{"compound": "VRh2Pt", "space_group": "Ama2", "system": "(100)-oriented surface, slab thickness = 4.3 Å", "method": "HISS", "work function [eV]": 5.25}